Relaxed structures from a DFT study of one NO molecule in amorphous SiBCN with 8% H (modelled as Si28B24N54C8H10)

They can include metastable forms, forms that only their symmetry keeps from distorting, and reference structures, such as a clean host or a free molecule. Many lattices were held, and may come from another functional. Learned potentials proposed many of the starting structures, and made any amorphous part.

A cell of the film with one added NO (24 B, 8 C, 10 H, 55 N, 1 O and 28 Si atoms, net moment 1 μB), relaxed in r2SCAN+rVV10:
126
Lattice="10.8446 0.0363 -0.2325 0.0377 11.1321 0.0623 -0.2344 0.0622 10.9848" pbc="T T T"
N 6.14 0.539 0.013
N 4.602 4.035 0.102
N 8.015 6.867 0.143
H 8.745 0.964 0.163
N 3.84 1.132 0.257
B 2.183 7.238 0.255
Si 3.337 2.866 0.402
N 8.33 1.819 0.524
C 7.36 4.079 0.529
N 3.616 7.661 0.494
H 0.197 7.735 0.741
B 5.825 4.553 0.856
N 1.154 8.055 0.884
C 1.681 11.093 1.156
B 6.222 9.024 1.281
Si 5.206 0.335 1.423
N 5.762 5.717 1.739
Si 7.282 6.703 1.667
N 5.058 9.789 1.733
Si 1.255 9.488 1.894
B 8.107 4.29 1.985
N 2.783 2.583 2.064
Si 3.93 8.468 2.077
Si 7.763 1.669 2.151
N 6.967 8.292 2.271
Si 1.968 1.074 2.464
N 8.255 5.636 2.545
N 8.615 0.293 2.586
N 6.066 1.201 2.591
N 8.38 3.16 2.877
H 2.715 5.266 2.938
N 2.643 9.18 2.88
H 8.094 10.628 2.939
N 0.01 9.688 3.073
Si 10.173 0.139 3.22
Si 4.922 5.736 3.241
N 0.472 1.429 3.339
N 3.526 4.798 3.338
N 4.455 7.37 3.347
Si 3.319 3.146 3.621
B 6.691 8.336 3.706
Si 7.687 5.773 4.149
Si 5.327 0.922 4.178
B 2.756 9.888 4.165
C 3.464 0.188 4.275
N 6.078 5.1 4.425
B 0.671 2.326 4.457
N 4.738 2.577 4.49
N 7.383 7.401 4.517
N 5.685 9.06 4.508
Si 8.789 3.328 4.599
B 4.632 8.094 4.614
N 2.054 2.693 4.754
Si 0.044 9.252 4.798
H 10.407 7.006 4.94
N 8.935 5.027 5.006
C 9.986 10.873 5.037
N 10.412 2.723 5.222
N 10.06 7.929 5.182
N 7.331 2.827 5.344
Si 5.812 3.659 5.345
C 1.788 9.096 5.301
N 6.667 11.151 5.26
H 6.96 7.413 5.445
B 6.067 9.872 5.621
Si 2.734 1.345 5.739
H 2.634 4.066 5.706
N 3.941 7.895 5.84
Si 8.379 10.86 5.823
B 2.49 7.864 6.019
H 7.415 2.15 6.088
N 2.903 4.893 6.247
B 9.063 7.976 6.192
N 1.375 0.384 6.295
Si 10.541 0.976 6.338
B 8.949 5.339 6.41
B 1.995 10.171 6.387
N 8.432 9.25 6.574
N 8.737 6.689 6.915
N 8.815 0.923 6.957
Si 10.694 3.558 6.99
N 5.105 3.82 6.969
B 1.85 5.579 6.956
N 5.875 9.421 7.038
N 9.119 4.138 7.241
B 3.904 4.637 7.246
N 2.124 7.003 7.201
Si 4.326 8.794 7.285
N 3.096 9.993 7.291
H 5.692 0.618 7.543
C 3.392 1.812 7.489
B 4.894 2.448 7.473
N 6.037 1.572 7.649
N 0.896 4.793 7.777
N 0.282 2.075 7.92
Si 7.401 9.319 7.897
Si 7.687 1.311 8.223
B 8.172 6.66 8.234
B 3.191 6.774 8.218
Si 3.253 0.13 8.308
B 8.358 4.056 8.459
O 0.11 9.444 8.573
Si 1.796 2.025 8.727
C 3.488 5.266 8.698
N 4.049 7.85 8.679
N 7.688 7.906 8.849
N 7.957 5.376 8.907
N 7.505 10.749 8.925
N 8.005 2.807 9.179
N 10.477 8.878 9.221
Si 1.838 4.835 9.333
N 4.628 10.929 9.313
N 2.001 0.465 9.453
B 4.42 5.05 9.94
Si 6.17 10.473 9.945
N 1.962 3.218 10.034
N 5.471 6.042 10.081
B 7.319 7.955 10.241
B 4.639 0.722 10.318
Si 7.118 5.559 10.347
Si 4.697 7.628 10.259
N 1.434 6.119 10.473
B 7.706 2.908 10.646
H 0.415 6.146 10.568
C 6.126 8.822 10.716
B 2.197 0.424 10.897

A cell of the film with one added NO (24 B, 8 C, 10 H, 55 N, 1 O and 28 Si atoms, net moment 1 μB), relaxed in r2SCAN+rVV10:
126
Lattice="10.8446 0.0363 -0.2325 0.0377 11.1321 0.0623 -0.2344 0.0622 10.9848" pbc="T T T"
N 6.136 0.534 0.012
N 4.6 4.025 0.1
N 8.012 6.858 0.147
H 8.744 0.956 0.165
N 3.832 1.122 0.248
B 2.176 7.229 0.257
Si 3.334 2.857 0.4
N 8.328 1.809 0.527
C 7.358 4.07 0.531
N 3.612 7.653 0.493
H 0.19 7.744 0.707
B 5.823 4.543 0.857
N 1.148 8.04 0.889
C 1.676 11.082 1.152
B 6.219 9.016 1.281
Si 5.203 0.327 1.421
N 5.759 5.708 1.738
Si 7.278 6.695 1.67
N 5.055 9.781 1.732
Si 1.25 9.474 1.893
B 8.105 4.284 1.988
N 2.783 2.572 2.062
Si 3.927 8.46 2.074
Si 7.764 1.663 2.155
N 6.962 8.284 2.272
Si 1.969 1.062 2.463
N 8.25 5.63 2.548
N 8.617 0.291 2.6
N 6.066 1.193 2.589
N 8.38 3.155 2.878
H 2.713 5.256 2.933
N 2.64 9.172 2.877
H 8.095 10.623 2.945
N 0.008 9.681 3.077
Si 10.177 0.134 3.229
Si 4.919 5.728 3.24
N 0.474 1.421 3.342
N 3.524 4.789 3.334
N 4.451 7.362 3.345
Si 3.318 3.138 3.618
B 6.687 8.331 3.707
Si 5.327 0.914 4.176
Si 7.684 5.77 4.153
B 2.756 9.88 4.161
C 3.463 0.183 4.266
N 6.074 5.095 4.426
B 0.671 2.321 4.46
N 4.738 2.569 4.489
N 7.382 7.4 4.521
N 5.678 9.054 4.506
Si 8.791 3.325 4.6
B 4.629 8.084 4.613
N 2.056 2.688 4.753
Si 0.047 9.242 4.8
H 10.404 6.994 4.939
N 8.931 5.024 5.01
C 9.992 10.861 5.047
N 10.414 2.727 5.219
N 10.064 7.919 5.187
N 7.331 2.822 5.342
Si 5.811 3.653 5.344
C 1.792 9.088 5.3
N 6.667 11.14 5.261
H 6.962 7.413 5.45
B 6.068 9.861 5.622
Si 2.737 1.34 5.731
H 2.636 4.063 5.702
N 3.943 7.879 5.84
Si 8.38 10.856 5.826
B 2.492 7.855 6.019
H 7.422 2.148 6.089
N 2.904 4.889 6.246
B 9.072 7.969 6.201
N 1.387 0.379 6.29
Si 10.549 0.944 6.364
B 8.949 5.333 6.414
B 2.003 10.164 6.385
N 8.451 9.247 6.589
N 8.741 6.682 6.922
N 8.806 0.927 6.953
Si 10.691 3.544 6.979
N 5.103 3.816 6.969
B 1.847 5.571 6.955
N 5.888 9.399 7.037
N 9.119 4.13 7.243
B 3.903 4.633 7.245
N 2.119 6.997 7.202
Si 4.335 8.78 7.282
N 3.115 9.988 7.277
H 5.689 0.615 7.544
C 3.393 1.807 7.489
B 4.893 2.446 7.474
N 6.035 1.568 7.65
N 0.896 4.778 7.773
N 0.281 2.063 7.92
Si 7.411 9.311 7.904
Si 7.683 1.307 8.222
B 8.177 6.654 8.241
B 3.186 6.768 8.219
Si 3.259 0.122 8.297
B 8.36 4.049 8.461
N 0.117 9.908 8.505
Si 1.798 2.018 8.719
C 3.483 5.26 8.699
N 4.047 7.843 8.678
N 7.96 5.368 8.911
N 7.698 7.9 8.858
N 7.503 10.746 8.926
N 8.005 2.8 9.181
O 10.494 9.424 9.206
Si 1.834 4.824 9.331
N 4.627 10.92 9.31
N 1.994 0.445 9.441
B 4.418 5.043 9.939
Si 6.168 10.466 9.945
N 1.96 3.206 10.03
N 5.469 6.034 10.08
B 7.319 7.947 10.245
B 4.636 0.714 10.315
Si 7.116 5.551 10.349
Si 4.694 7.62 10.259
N 1.432 6.098 10.485
B 7.705 2.899 10.649
H 0.418 6.086 10.63
C 6.125 8.814 10.717
B 2.193 0.412 10.893

A cell of the film with one added NO (24 B, 8 C, 10 H, 55 N, 1 O and 28 Si atoms, net moment 1 μB), relaxed in r2SCAN+rVV10:
126
Lattice="10.8446 0.0363 -0.2325 0.0377 11.1321 0.0623 -0.2344 0.0622 10.9848" pbc="T T T"
N 6.141 0.529 0
N 4.601 4.024 0.089
N 8.015 6.854 0.138
H 8.75 0.956 0.151
N 3.84 1.121 0.24
B 2.177 7.235 0.235
Si 3.336 2.854 0.391
N 8.332 1.808 0.513
C 7.357 4.065 0.517
N 3.616 7.651 0.478
H 0.194 7.732 0.71
B 5.824 4.541 0.842
N 1.149 8.059 0.847
C 1.685 11.087 1.146
B 6.221 9.014 1.269
Si 5.204 0.324 1.408
N 5.762 5.702 1.731
Si 7.274 6.695 1.656
N 5.057 9.777 1.719
N 10.691 5.254 1.832
Si 1.254 9.478 1.872
B 8.097 4.27 1.972
Si 7.763 1.655 2.138
N 2.792 2.572 2.055
Si 3.928 8.455 2.06
N 6.964 8.282 2.261
Si 1.976 1.063 2.456
N 8.236 5.621 2.539
N 8.618 0.28 2.569
N 6.067 1.186 2.578
N 8.374 3.148 2.867
N 2.64 9.165 2.863
H 8.099 10.617 2.933
O 0.43 4.949 3.047
H 2.697 5.29 3.053
N 0.011 9.678 3.057
Si 10.178 0.131 3.202
Si 4.922 5.726 3.236
N 0.477 1.42 3.325
N 3.532 4.789 3.346
N 4.455 7.36 3.334
Si 3.321 3.137 3.613
B 6.691 8.329 3.696
B 2.756 9.875 4.146
Si 5.329 0.907 4.165
Si 7.681 5.766 4.15
C 3.462 0.177 4.256
B 0.674 2.325 4.438
N 6.078 5.093 4.423
N 4.743 2.563 4.478
N 7.386 7.398 4.509
N 5.684 9.053 4.495
Si 8.79 3.318 4.587
B 4.633 8.085 4.601
N 2.058 2.681 4.745
Si 0.048 9.242 4.78
H 10.42 6.995 4.929
N 8.94 5.021 4.992
C 9.989 10.864 5.019
N 10.413 2.712 5.208
N 10.068 7.917 5.169
N 7.333 2.821 5.337
Si 5.811 3.647 5.337
C 1.792 9.084 5.285
N 6.674 11.137 5.251
H 6.97 7.417 5.44
B 6.074 9.858 5.612
Si 2.736 1.333 5.727
H 2.63 4.059 5.695
N 3.946 7.881 5.828
Si 8.388 10.849 5.814
B 2.495 7.853 6.006
H 7.419 2.142 6.079
N 2.9 4.883 6.24
B 9.082 7.967 6.189
N 1.377 0.37 6.283
Si 10.544 0.974 6.314
B 8.955 5.331 6.399
B 2.002 10.159 6.371
N 8.458 9.243 6.576
N 8.82 0.915 6.945
B 1.847 5.572 6.948
N 8.748 6.679 6.907
Si 10.697 3.55 6.977
N 5.102 3.809 6.96
N 5.894 9.396 7.028
N 9.12 4.128 7.226
B 3.901 4.626 7.237
N 2.124 6.997 7.19
Si 4.338 8.781 7.271
N 3.107 9.982 7.271
H 5.696 0.608 7.533
C 3.394 1.798 7.478
B 4.894 2.436 7.463
N 6.041 1.562 7.639
N 0.893 4.787 7.768
N 0.286 2.067 7.902
Si 7.422 9.308 7.894
Si 7.692 1.301 8.211
B 8.188 6.652 8.23
B 3.192 6.766 8.206
Si 3.253 0.115 8.296
B 8.364 4.047 8.448
Si 1.797 2.01 8.714
C 3.485 5.258 8.69
N 4.055 7.838 8.664
N 7.712 7.898 8.849
N 7.968 5.366 8.9
N 7.511 10.742 8.917
N 8.01 2.797 9.167
Si 1.836 4.822 9.325
N 4.63 10.916 9.299
N 1.995 0.446 9.436
B 4.42 5.04 9.929
Si 6.172 10.463 9.932
N 1.961 3.204 10.022
N 5.473 6.029 10.072
Si 4.699 7.617 10.246
B 7.325 7.944 10.234
B 4.64 0.712 10.303
Si 7.121 5.547 10.337
N 1.434 6.094 10.478
B 7.708 2.897 10.634
H 0.42 6.086 10.622
C 6.13 8.81 10.704
B 2.195 0.411 10.881

A cell of the film with one added NO (24 B, 8 C, 10 H, 55 N, 1 O and 28 Si atoms, net moment 1 μB), relaxed in r2SCAN+rVV10:
126
Lattice="10.8446 0.0363 -0.2325 0.0377 11.1321 0.0623 -0.2344 0.0622 10.9848" pbc="T T T"
N 6.14 0.54 0.017
N 4.599 4.037 0.104
H 8.746 0.968 0.17
N 8.016 6.865 0.155
B 2.177 7.251 0.239
N 3.839 1.133 0.258
Si 3.337 2.865 0.403
N 8.329 1.821 0.532
C 7.354 4.078 0.536
N 3.613 7.663 0.493
H 0.186 7.763 0.688
B 5.821 4.555 0.86
N 1.143 8.066 0.861
O 10.713 4.322 1.043
C 1.689 11.094 1.166
B 6.22 9.024 1.286
Si 5.205 0.333 1.424
N 5.757 5.719 1.743
Si 7.277 6.703 1.676
N 5.055 9.788 1.736
Si 1.25 9.485 1.887
B 8.096 4.289 1.993
N 2.784 2.58 2.071
Si 3.927 8.466 2.075
Si 7.76 1.669 2.157
N 0.557 4.455 2.201
N 6.964 8.293 2.278
Si 1.992 1.057 2.489
N 8.616 0.293 2.587
N 6.064 1.198 2.595
N 8.246 5.636 2.555
N 8.369 3.16 2.886
H 2.716 5.248 2.92
N 2.635 9.172 2.877
H 8.096 10.63 2.948
N 0.008 9.686 3.072
Si 10.176 0.14 3.219
Si 4.92 5.738 3.247
N 0.482 1.422 3.344
N 3.528 4.798 3.34
N 4.455 7.373 3.349
Si 3.321 3.151 3.628
B 6.689 8.339 3.712
Si 5.327 0.92 4.18
Si 7.683 5.776 4.159
B 2.749 9.882 4.16
C 3.449 0.193 4.259
N 6.074 5.102 4.433
B 0.672 2.334 4.453
N 4.738 2.574 4.497
N 7.382 7.406 4.526
N 5.683 9.066 4.511
Si 8.787 3.33 4.603
B 4.632 8.097 4.615
N 2.054 2.696 4.759
Si 0.044 9.252 4.797
H 10.406 7.004 4.938
N 8.933 5.029 5.014
C 9.986 10.874 5.036
N 10.411 2.723 5.222
N 10.064 7.928 5.186
C 1.79 9.096 5.301
N 6.668 11.15 5.269
N 7.331 2.828 5.352
Si 5.812 3.659 5.35
H 6.963 7.422 5.456
B 6.072 9.87 5.629
Si 2.732 1.348 5.742
H 2.637 4.071 5.706
N 3.945 7.895 5.842
Si 8.385 10.86 5.831
B 2.494 7.864 6.02
H 7.415 2.155 6.1
N 2.908 4.896 6.248
B 9.077 7.977 6.206
N 1.375 0.383 6.298
Si 10.542 0.985 6.331
B 8.95 5.341 6.418
B 2.001 10.172 6.386
N 8.455 9.255 6.592
N 8.745 6.69 6.925
N 8.819 0.926 6.963
Si 10.696 3.562 6.99
N 5.106 3.819 6.974
B 1.853 5.582 6.955
N 5.892 9.408 7.045
N 9.121 4.139 7.247
B 3.907 4.638 7.248
N 2.125 7.007 7.201
Si 4.336 8.793 7.287
N 3.107 9.996 7.285
C 3.393 1.811 7.493
B 4.896 2.448 7.479
H 5.695 0.619 7.553
N 6.04 1.572 7.658
N 0.899 4.795 7.774
N 0.285 2.078 7.917
Si 7.42 9.319 7.911
Si 7.691 1.313 8.23
B 8.184 6.662 8.247
B 3.192 6.776 8.219
Si 3.251 0.129 8.312
B 8.364 4.058 8.468
Si 1.795 2.024 8.73
C 3.491 5.267 8.698
N 4.051 7.851 8.68
N 7.966 5.377 8.919
N 7.71 7.91 8.866
N 7.51 10.753 8.934
N 8.009 2.809 9.186
Si 1.84 4.838 9.33
N 4.628 10.928 9.316
N 1.995 0.46 9.454
B 4.422 5.052 9.941
Si 6.17 10.473 9.949
N 1.96 3.221 10.037
N 5.473 6.042 10.084
B 4.639 0.723 10.32
Si 4.698 7.628 10.261
B 7.324 7.955 10.252
Si 7.12 5.559 10.355
N 1.437 6.134 10.452
H 0.421 6.133 10.575
B 7.706 2.911 10.654
C 6.128 8.821 10.721
B 2.194 0.423 10.899

A cell of the film with one added NO (24 B, 8 C, 10 H, 55 N, 1 O and 28 Si atoms, net moment 1 μB), relaxed in r2SCAN+rVV10:
126
Lattice="10.8446 0.0363 -0.2325 0.0377 11.1321 0.0623 -0.2344 0.0622 10.9848" pbc="T T T"
N 6.143 0.546 0.023
N 4.605 4.04 0.109
H 8.755 0.972 0.174
N 8.019 6.869 0.159
N 3.841 1.136 0.262
B 2.182 7.251 0.258
Si 3.34 2.872 0.409
N 8.338 1.825 0.536
C 7.36 4.081 0.539
N 3.62 7.667 0.5
H 0.198 7.745 0.734
B 5.827 4.557 0.863
N 1.153 8.071 0.873
C 1.678 11.103 1.159
B 6.225 9.03 1.29
Si 5.208 0.34 1.432
Si 7.277 6.711 1.677
N 5.062 9.793 1.741
N 10.686 5.182 1.761
N 5.764 5.719 1.751
Si 1.258 9.494 1.894
B 8.101 4.287 1.993
N 2.787 2.593 2.071
Si 3.932 8.472 2.083
Si 7.766 1.671 2.161
N 6.969 8.297 2.282
Si 1.958 1.09 2.457
N 8.618 0.294 2.592
N 6.07 1.201 2.602
N 8.24 5.637 2.559
N 8.376 3.163 2.889
N 2.646 9.189 2.882
O 0.451 4.905 2.967
H 8.096 10.636 2.962
H 2.704 5.297 3.053
N 0.015 9.694 3.078
Si 10.178 0.146 3.225
N 0.472 1.44 3.343
Si 4.926 5.742 3.257
N 3.536 4.802 3.364
N 4.458 7.376 3.356
Si 3.325 3.149 3.632
B 6.698 8.345 3.717
Si 5.333 0.922 4.189
Si 7.686 5.781 4.17
B 2.766 9.896 4.169
C 3.481 0.187 4.293
N 6.082 5.109 4.444
B 0.676 2.34 4.459
N 4.747 2.58 4.498
N 7.393 7.413 4.53
N 5.691 9.068 4.517
Si 8.794 3.334 4.608
B 4.639 8.101 4.622
N 2.062 2.692 4.763
Si 0.054 9.259 4.802
N 8.944 5.036 5.013
H 10.426 7.012 4.953
C 9.995 10.88 5.041
N 10.418 2.729 5.229
N 10.074 7.934 5.193
C 1.798 9.101 5.305
N 6.682 11.152 5.274
N 7.337 2.836 5.358
Si 5.815 3.664 5.357
H 6.978 7.433 5.461
B 6.081 9.874 5.634
Si 2.744 1.346 5.747
H 2.636 4.074 5.713
N 3.952 7.898 5.849
Si 8.393 10.864 5.837
B 2.501 7.87 6.026
H 7.421 2.16 6.103
B 9.087 7.983 6.212
N 1.383 0.385 6.304
Si 10.551 0.989 6.337
N 2.905 4.898 6.258
B 8.959 5.347 6.42
B 2.008 10.174 6.392
N 8.463 9.259 6.599
N 8.753 6.694 6.929
N 8.827 0.931 6.968
Si 10.701 3.566 6.996
N 5.107 3.824 6.98
B 1.853 5.588 6.966
N 5.899 9.414 7.05
N 9.124 4.144 7.248
N 2.13 7.012 7.209
B 3.906 4.642 7.256
Si 4.343 8.797 7.293
N 3.111 9.996 7.295
C 3.4 1.814 7.5
B 4.9 2.452 7.484
H 5.701 0.624 7.555
N 6.046 1.577 7.661
N 0.898 4.803 7.786
N 0.292 2.083 7.922
Si 7.427 9.324 7.917
Si 7.697 1.317 8.233
B 3.197 6.781 8.226
Si 3.258 0.131 8.316
B 8.191 6.667 8.251
B 8.368 4.062 8.47
Si 1.803 2.028 8.732
C 3.491 5.273 8.708
N 4.06 7.854 8.686
N 7.971 5.381 8.921
N 7.716 7.913 8.87
N 7.516 10.758 8.94
N 8.015 2.813 9.189
Si 1.841 4.84 9.343
N 4.634 10.932 9.321
N 2 0.463 9.455
B 4.425 5.056 9.948
N 1.964 3.222 10.041
Si 6.176 10.48 9.955
N 5.478 6.045 10.092
B 4.643 0.727 10.326
Si 4.703 7.633 10.268
B 7.329 7.959 10.256
Si 7.126 5.562 10.359
N 1.438 6.114 10.494
H 0.424 6.108 10.633
B 7.713 2.913 10.656
C 6.134 8.827 10.726
B 2.197 0.428 10.899

A cell of the film with one added NO (24 B, 8 C, 10 H, 55 N, 1 O and 28 Si atoms, net moment 1 μB), relaxed in r2SCAN+rVV10:
126
Lattice="10.8446 0.0363 -0.2325 0.0377 11.1321 0.0623 -0.2344 0.0622 10.9848" pbc="T T T"
N 6.127 0.538 0.017
N 4.601 4.03 0.092
N 8.017 6.859 0.148
H 8.738 0.956 0.164
B 2.177 7.25 0.235
N 3.821 1.123 0.251
Si 3.331 2.866 0.378
N 8.325 1.812 0.527
C 7.356 4.072 0.53
N 3.615 7.66 0.484
H 0.193 7.771 0.679
N 1.151 8.081 0.838
B 5.821 4.551 0.85
C 1.624 11.106 1.116
B 6.223 9.018 1.282
Si 5.197 0.329 1.43
N 5.757 5.717 1.732
Si 7.278 6.698 1.668
N 5.06 9.782 1.733
Si 1.248 9.493 1.878
N 2.74 2.604 2.034
B 8.097 4.281 1.988
Si 3.925 8.466 2.069
Si 7.752 1.661 2.151
N 6.969 8.286 2.271
Si 1.86 1.131 2.37
N 8.595 0.279 2.583
N 6.058 1.196 2.596
N 8.24 5.626 2.551
H 2.801 5.158 2.7
N 8.373 3.153 2.878
N 2.643 9.202 2.854
O 0.356 5.971 3.015
H 8.067 10.63 2.966
N 0.007 9.691 3.065
Si 10.154 0.134 3.215
Si 4.919 5.733 3.237
N 0.425 1.452 3.317
N 3.535 4.771 3.289
N 4.448 7.368 3.342
Si 3.315 3.122 3.605
B 6.704 8.334 3.707
N 0.564 5.362 3.989
Si 5.327 0.906 4.19
Si 7.675 5.77 4.155
B 2.774 9.9 4.154
C 3.52 0.153 4.324
B 0.664 2.332 4.448
N 6.065 5.101 4.43
N 4.733 2.569 4.488
N 7.398 7.401 4.519
N 5.699 9.055 4.505
Si 8.784 3.319 4.599
B 4.64 8.094 4.607
N 2.057 2.661 4.739
Si 0.055 9.253 4.791
N 8.925 5.02 5.008
H 10.499 7.024 5.042
C 9.989 10.872 5.031
N 10.411 2.72 5.22
N 10.083 7.935 5.207
N 7.326 2.822 5.344
Si 5.805 3.652 5.341
C 1.799 9.092 5.282
N 6.686 11.141 5.264
H 6.983 7.425 5.451
B 6.08 9.864 5.622
Si 2.75 1.322 5.729
H 2.644 4.055 5.689
N 3.952 7.891 5.833
Si 8.389 10.855 5.831
B 2.501 7.859 6.001
H 7.404 2.149 6.093
N 2.914 4.879 6.233
B 9.086 7.98 6.212
N 1.38 0.372 6.289
Si 10.549 0.978 6.327
B 8.953 5.338 6.414
B 2.003 10.159 6.377
N 8.453 9.252 6.592
B 1.855 5.573 6.93
N 8.753 6.686 6.924
N 8.825 0.921 6.961
Si 10.697 3.557 6.978
N 5.109 3.81 6.97
N 5.89 9.41 7.041
N 9.121 4.135 7.24
B 3.906 4.625 7.24
N 2.133 6.996 7.182
Si 4.336 8.787 7.279
N 3.096 9.977 7.29
H 5.701 0.609 7.542
C 3.398 1.801 7.483
B 4.899 2.437 7.471
N 6.044 1.563 7.65
N 0.9 4.793 7.757
N 0.291 2.075 7.904
Si 7.416 9.316 7.908
Si 7.694 1.306 8.225
B 8.188 6.657 8.244
B 3.196 6.768 8.203
Si 3.254 0.118 8.3
B 8.365 4.052 8.461
Si 1.805 2.021 8.705
C 3.489 5.261 8.688
N 4.055 7.84 8.67
N 7.968 5.371 8.912
N 7.708 7.904 8.86
N 7.509 10.749 8.935
N 8.01 2.803 9.181
Si 1.836 4.836 9.318
N 4.624 10.92 9.313
N 1.992 0.456 9.433
B 4.422 5.046 9.929
Si 6.168 10.472 9.949
N 1.96 3.214 10.014
N 5.473 6.035 10.076
B 7.324 7.95 10.246
B 4.628 0.713 10.319
Si 7.12 5.553 10.348
Si 4.699 7.623 10.253
N 1.438 6.1 10.484
B 7.705 2.902 10.647
H 0.428 6.074 10.651
C 6.129 8.816 10.716
B 2.18 0.423 10.872

A cell of the film with one added NO (24 B, 8 C, 10 H, 55 N, 1 O and 28 Si atoms, net moment 1 μB), relaxed in r2SCAN+rVV10:
126
Lattice="10.8446 0.0363 -0.2325 0.0377 11.1321 0.0623 -0.2344 0.0622 10.9848" pbc="T T T"
N 6.26 0.465 0.062
N 4.574 4.097 0.096
H 8.767 0.976 0.188
N 8.028 6.851 0.163
B 2.196 7.248 0.263
N 4.084 1.285 0.376
Si 3.39 2.842 0.36
O 10.749 3.48 0.491
C 7.338 4.069 0.546
N 3.617 7.688 0.494
N 8.37 1.835 0.56
B 5.801 4.586 0.849
H 0.203 7.71 0.775
N 1.156 8.051 0.906
C 1.27 11.1 0.996
N 10.801 4.423 1.183
B 6.235 9.03 1.292
Si 5.25 0.384 1.446
N 5.745 5.748 1.735
Si 7.276 6.704 1.679
N 5.092 9.813 1.745
Si 1.21 9.475 1.927
Si 1.502 1.324 2.038
N 2.614 2.619 1.977
B 8.078 4.28 2.004
Si 3.933 8.532 2.072
Si 7.767 1.655 2.178
N 6.979 8.289 2.283
N 8.594 0.252 2.591
N 6.106 1.201 2.65
N 8.223 5.623 2.563
H 2.724 5.163 2.777
N 2.668 9.369 2.811
N 8.377 3.153 2.893
H 8.037 10.621 2.965
N -0.016 9.649 3.106
Si 10.128 0.093 3.245
Si 4.878 5.748 3.226
N 0.344 1.464 3.282
N 3.518 4.734 3.252
N 4.386 7.39 3.346
Si 3.278 3.078 3.574
B 6.727 8.339 3.718
Si 5.358 0.898 4.228
Si 7.661 5.771 4.163
B 2.828 9.978 4.18
B 0.65 2.316 4.448
N 6.038 5.118 4.42
C 3.651 0.112 4.478
N 4.711 2.572 4.472
N 7.417 7.404 4.532
N 5.716 9.049 4.508
Si 8.769 3.321 4.609
B 4.642 8.104 4.611
N 2.043 2.618 4.723
Si 0.082 9.24 4.832
N 8.904 5.016 5.022
H 10.439 6.99 4.962
C 10.02 10.862 5.062
N 10.411 2.732 5.211
N 10.109 7.914 5.226
N 7.302 2.819 5.338
Si 5.781 3.661 5.316
C 1.836 9.108 5.283
N 6.741 11.118 5.286
H 6.999 7.434 5.462
B 6.096 9.857 5.63
Si 2.792 1.3 5.729
H 2.643 4.055 5.678
N 3.974 7.889 5.847
Si 8.416 10.839 5.859
B 2.525 7.87 6.002
H 7.356 2.162 6.104
N 2.907 4.881 6.22
B 9.107 7.96 6.23
N 1.408 0.372 6.306
Si 10.574 0.971 6.344
B 8.938 5.326 6.424
B 2.039 10.163 6.396
N 8.491 9.235 6.617
B 1.861 5.582 6.933
N 8.756 6.672 6.938
N 8.857 0.914 6.982
Si 10.693 3.568 6.972
N 5.104 3.812 6.957
N 5.909 9.396 7.049
N 9.115 4.119 7.247
B 3.907 4.632 7.226
N 2.139 7.004 7.179
Si 4.357 8.778 7.292
N 3.112 9.969 7.337
H 5.715 0.613 7.538
C 3.413 1.807 7.514
B 4.915 2.447 7.479
N 6.059 1.567 7.646
N 0.905 4.798 7.761
N 0.308 2.093 7.893
Si 7.434 9.3 7.917
Si 7.707 1.294 8.236
B 3.2 6.775 8.203
Si 3.301 0.119 8.323
B 8.198 6.645 8.26
B 8.37 4.038 8.479
Si 1.839 2.071 8.647
C 3.499 5.268 8.673
N 4.06 7.839 8.683
N 7.984 5.359 8.933
N 7.723 7.891 8.874
N 7.515 10.735 8.927
N 8.011 2.791 9.2
N 1.918 0.445 9.348
Si 1.856 4.839 9.316
N 4.643 10.979 9.376
B 4.423 5.069 9.924
N 1.999 3.2 9.991
Si 6.185 10.445 9.961
N 5.488 6.045 10.07
Si 4.709 7.625 10.266
B 7.33 7.935 10.257
B 4.739 0.771 10.397
Si 7.127 5.548 10.362
N 1.449 6.123 10.47
B 1.511 0.188 10.602
H 0.43 6.151 10.562
B 7.705 2.902 10.67
C 6.132 8.796 10.724
